Calculated properties

When the elementary step SiHCl3* + * → SiHCl2* + Cl* on Cu(111) is calculated with harmonic transition-state theory on r²SCAN+rVV10//rev-vdW-DF2 (remark: the same calculation in rev-vdW-DF2 missed its lab check on barriers), the log10 k_f(200 °C) in s⁻¹ is 5.8, the log10 k_f(300 °C) in s⁻¹ is 7.0, the log10 k_f(400 °C) in s⁻¹ is 7.9, the log10(k_rev/s⁻¹) at 300 °C, per site at unit coverages is -1.4 and the log10 of the reaction probability per gas-surface collision at 300 °C is -4.8.
When the reaction pyridine → C5H4N* + H* (by C-H scission) on wurtzite CoO(0001) with 5.7 bridging OH per nm² (a model of cobalt's native oxide) (1.40 nm² cell) is calculated with r²SCAN+rVV10 (remark: this method missed its lab check on barriers; a lower path may exist; includes a rearrangement of the surface; other bonds change too), the activation barrier relative to the adsorbed state is 1.05 eV.
We ran binary-encounter-Bethe (BEB) theory on Hartree-Fock orbitals with an ωB97M-V threshold on gaseous SnF4(PH3) (name: tetrafluoro(phosphine)tin) (remark: not checked against measurements) and found that its maximum total electron-impact ionization cross section is 10.1 Å² and its peak position of the electron-impact ionization cross section is 100 eV.
We ran transition-state theory on HSE06-D3(BJ)//r²SCAN+rVV10 on the reaction Cl* + H* → HCl(g) (recombinative desorption; both atoms leave one Ge atom) with both atoms from the first of two neighbouring top atoms that aren't dimerised (GeH-Cl and GeH-H) on otherwise hydrogen-terminated Si(001) 2x1 surface (A = 2.36 nm² per surface cell) (remark: r2SCAN+rVV10 missed its lab check on barriers) and found that its common logarithm of the reaction rate constant over the barrier (s⁻¹) at T = 400 °C is -0.6, its common logarithm of the reaction rate constant over the barrier (s⁻¹) at T = 600 °C is 2.7, its common logarithm of the reaction rate constant over the barrier (s⁻¹) at T = 800 °C is 4.8 and its common logarithm of the reaction rate constant over the barrier (s⁻¹) at T = 1000 °C is 6.3.